First-principles data

According to PBEsol+DMFT, a Ni atom occupying a Sn lattice site (NiSn) in chalcopyrite zinc tin arsenide (space group I4̄2d) (substituted fraction x = 1/8) has a largest persistent d-electron local moment in the paramagnet of 0.032 Bohr magnetons and a largest unscreened (instantaneous) d-shell local moment of 0.631 Bohr magnetons. At the PBEsol+DMFT level, YCrFeCoC (space group Pmmm) shows a largest persistent d-electron local moment in the paramagnet of 1.560 Bohr magnetons and a largest unscreened (instantaneous) d-shell local moment of 2.385 Bohr magnetons. At the PBEsol+DMFT level, a Cd atom occupying a Cu lattice site (Cd_Cu) in Ag₂CuVTe₄ (space group P4̄2m) (substituted fraction x = 1/4) shows a largest persistent d-electron local moment in the paramagnet of 0.906 Bohr magnetons and a largest unscreened (instantaneous) d-shell local moment of 2.033 Bohr magnetons. According to PBEsol+DMFT, a Ge atom occupying an As lattice site (GeAs) (4-fold site) in La₂Rh₄NiAs₃ (space group C222) (substituted fraction x = 1/9) has a largest persistent d-electron local moment in the paramagnet of 0.328 Bohr magnetons and a largest unscreened (instantaneous) d-shell local moment of 1.220 Bohr magnetons. At the PBEsol+DMFT level, a neutral Pt vacancy (VPt) in MoCo₄Pt (space group F4̄3m) (supercell of 24 atoms) shows a largest persistent d-electron local moment in the paramagnet of 0.585 Bohr magnetons and a largest unscreened (instantaneous) d-shell local moment of 1.837 Bohr magnetons. According to PBEsol+DMFT, a (010) slab of MnFe₂Ga (space group Immm) (d_slab = 10.0 Å) has a largest persistent d-electron local moment in the paramagnet of 3.894 Bohr magnetons and a largest unscreened (instantaneous) d-shell local moment of 3.978 Bohr magnetons. At the PBEsol+DMFT level, Nb₄N₅ (space group I4/m) shows a largest persistent d-electron local moment in the paramagnet of 0.031 Bohr magnetons and a largest unscreened (instantaneous) d-shell local moment of 1.552 Bohr magnetons. At the PBEsol+DMFT level, Ta₄Mo (space group I4/mmm) shows a largest persistent d-electron local moment in the paramagnet of 0.097 Bohr magnetons, a largest unscreened (instantaneous) d-shell local moment of 1.721 Bohr magnetons and a quasiparticle mass enhancement of 1.023. According to PBEsol+DMFT, PdNi₂Sn₄ (space group R3̄m) has a largest persistent d-electron local moment in the paramagnet of 0.040 Bohr magnetons, a largest unscreened (instantaneous) d-shell local moment of 0.955 Bohr magnetons and a quasiparticle mass enhancement of 1.109. According to PBEsol+DMFT, a neutral Ta antisite on the Fe site (TaFe) in Ta₂FeB₂ (space group P4/mbm) (supercell of 30 atoms) has a largest persistent d-electron local moment in the paramagnet of 1.320 Bohr magnetons and a largest unscreened (instantaneous) d-shell local moment of 2.034 Bohr magnetons. At the PBEsol+DMFT level, B2 ruthenium aluminide shows a largest persistent d-electron local moment in the paramagnet of 0.113 Bohr magnetons and a largest unscreened (instantaneous) d-shell local moment of 1.407 Bohr magnetons. At the PBEsol+DMFT level, La₃FeAl₃Si₂ (space group P31m) shows a largest persistent d-electron local moment in the paramagnet of 0.881 Bohr magnetons and a largest unscreened (instantaneous) d-shell local moment of 1.978 Bohr magnetons. At the PBEsol+DMFT level, Ni substituting for Mn (site 1 of 2) in Mn3FeS6 (space group R-3) (1 in 9) shows a largest persistent d-electron local moment in the paramagnet of 3.777 Bohr magnetons and a largest unscreened (instantaneous) d-shell local moment of 3.927 Bohr magnetons. According to PBEsol+DMFT, Zr₂TiN₃ (space group P6̄2c) has a largest persistent d-electron local moment in the paramagnet of 0.126 Bohr magnetons, a largest unscreened (instantaneous) d-shell local moment of 1.376 Bohr magnetons and a quasiparticle mass enhancement of 1.064. According to PBEsol+DMFT, Re substituting for Fe in Fe3Ge (space group Pm-3m) (4.17% Re) has a largest persistent d-electron local moment in the paramagnet of 1.652 Bohr magnetons and a largest unscreened (instantaneous) d-shell local moment of 2.245 Bohr magnetons. At the PBEsol+DMFT level, a (100) slab of V₂MoO₆ (space group P4₂/mnm) (d_slab = 4.7 Å) shows a largest persistent d-electron local moment in the paramagnet of 0.717 Bohr magnetons and a largest unscreened (instantaneous) d-shell local moment of 1.673 Bohr magnetons. At the PBEsol+DMFT level, Fe₅CoPt₂ (space group I4/mmm) shows a largest persistent d-electron local moment in the paramagnet of 2.043 Bohr magnetons and a largest unscreened (instantaneous) d-shell local moment of 2.518 Bohr magnetons. At the PBEsol+DMFT level, a neutral Hf vacancy (VHf) in Hf₃CrAl₃Ge₂ (space group P31m) (supercell of 27 atoms) shows a largest persistent d-electron local moment in the paramagnet of 2.300 Bohr magnetons and a largest unscreened (instantaneous) d-shell local moment of 2.839 Bohr magnetons. According to PBEsol+DMFT, a (100) slab of trirutile nickel antimonate (d_slab = 9.3 Å) has a largest persistent d-electron local moment in the paramagnet of 1.887 Bohr magnetons and a largest unscreened (instantaneous) d-shell local moment of 1.921 Bohr magnetons. At the PBEsol+DMFT level, a neutral Li interstitial (Liᵢ) in Cr₂MnZnF₈ (space group C2/m) (supercell of 24 atoms) (remark: not the ground state) shows a largest persistent d-electron local moment in the paramagnet of 4.922 Bohr magnetons and a largest unscreened (instantaneous) d-shell local moment of 4.929 Bohr magnetons. According to PBEsol+DMFT, a (110) slab of MnPtCuAl (space group F4̄3m) (d_slab = 8.5 Å) has a largest persistent d-electron local moment in the paramagnet of 3.868 Bohr magnetons and a largest unscreened (instantaneous) d-shell local moment of 3.956 Bohr magnetons. According to PBEsol+DMFT, Co substituting for Ni in NiAl2O4 (space group Fd-3m) (25% Co) has a largest persistent d-electron local moment in the paramagnet of 2.863 Bohr magnetons and a largest unscreened (instantaneous) d-shell local moment of 2.886 Bohr magnetons. At the PBEsol+DMFT level, a Mo atom occupying a Ta lattice site (MoTa) in TaCo₃ (space group I4/mmm) (20% Mo doping) shows a largest persistent d-electron local moment in the paramagnet of 0.438 Bohr magnetons and a largest unscreened (instantaneous) d-shell local moment of 1.755 Bohr magnetons. According to PBEsol+DMFT, a neutral C vacancy (site 1 of 2) in MoCrC2 (space group P-3m1) (32-atom cell) has a largest persistent d-electron local moment in the paramagnet of 0.319 Bohr magnetons and a largest unscreened (instantaneous) d-shell local moment of 1.946 Bohr magnetons.